Ga$_3$O$_7$V [R3m], +2% equibiaxial strain in (11-20) by r2SCAN => mean atomic volume 12 A^3/atom
MgS$_2$Zn [R3m], -1.5% equibiaxial strain in (0001) by r2SCAN => mean atomic volume 21 A^3/atom
BIn$_2$LaRu$_2$ [P4/mmm] by r2SCAN => mean atomic volume 19 A^3/atom
Ag2HfBr6 [P-31m] by rVV10 => mean atomic volume 29 A^3/atom
ZnMoN2 [P63/mmc], -1.5% biaxial strain in the (10-10) plane by HSE06 => mean atomic volume 9 A^3/atom
Cd$_4$MgS$_5$ [R3m], -2.4% equibiaxial strain in (11-20) by HSE06 => mean atomic volume 24 A^3/atom
AuGa$_2$Mg$_4$Pt$_3$ [C2], +2% equibiaxial strain in (001) by HSE12s => mean atomic volume 18 A^3/atom
Al$_2$BaGa$_2$PbSe$_8$ [P422] by r2SCAN+rVV10 => mean atomic volume 27 A^3/atom
AsSc$_2$Te [R-3m] by r2SCAN+SOC => mean atomic volume 23 A^3/atom
AlMo$_2$Ru$_4$Si$_5$ [I4/mmm] by PBEsol => mean atomic volume 13 A^3/atom
ScSn$_2$Zr$_3$ [P-4m2] by PBEsol => mean atomic volume 22 A^3/atom
NbGa [Cmcm], -1% biaxial strain in the (010) plane by TM => mean atomic volume 16 A^3/atom
Zr2TiNbN4 [P3m1] by r2SCAN+SOC => mean atomic volume 11 A^3/atom
C$_6$Ta$_5$Ti [P-3m1] by PBEsol => mean atomic volume 11 A^3/atom
GeSiSn$_2$ [Pmm2], uniaxial strain ∥ [010]: -1.5% by r2SCAN => mean atomic volume 28 A^3/atom
PdPtSi$_4$ [P4/mmm], 10 GPa by r2SCAN+SOC => mean atomic volume 15 A^3/atom
Ge$_7$Si [P3m1] by PBEsol => mean atomic volume 22 A^3/atom
AsGaIn$_2$Sb$_2$ [P-4m2] by vdW-DF3-opt2 => mean atomic volume 31 A^3/atom
Ba$_3$Bi$_2$OSr [Immm] by r2SCAN => mean atomic volume 36 A^3/atom
CoGeTi [P6$_3$/mmc] by r2SCAN (remark: doubtful: a missing or small moment may come from starting with too little spin, or none) => mean atomic volume 13 A^3/atom
AsGa$_4$P$_3$ [P-43m] by r2SCAN => mean atomic volume 21 A^3/atom
CaMg$_3$O$_4$ [Pmmm] by r2SCAN-L => mean atomic volume 10 A^3/atom
AuCa$_2$Pd [P4/mmm] by LDA => mean atomic volume 21 A^3/atom
Al$_3$As$_4$In$_3$Sb$_2$ [P3m1], 2 GPa by r2SCAN => mean atomic volume 27 A^3/atom
Al$_2$CFeMnY [Pmmm] by PET-OMat-S (machine-learned potential) => mean atomic volume 14 A^3/atom
GaMgRhZn [F-43m] by LDA => mean atomic volume 14 A^3/atom
InMgPdRu [F-43m] by r2SCAN => mean atomic volume 16 A^3/atom
AgCuGeS$_2$Te [Cm] by PET-MAD-S 1.6 (machine-learned potential) => mean atomic volume 23 A^3/atom
PtS$_4$Sn [P3m1], superlattice with 2/2 periodicity by rev-vdW-DF2 => mean atomic volume 21 A^3/atom
NaLiSrBr4 [Cm], at 2 GPa by PBEsol => mean atomic volume 27 A^3/atom
Cd$_3$Hg$_2$S$_5$ [R3m], uniaxial strain ∥ [0001]: -3% by MS0 => mean atomic volume 25 A^3/atom
LaPd$_4$Pt [Cmmm] by r2SCAN+SOC => mean atomic volume 18 A^3/atom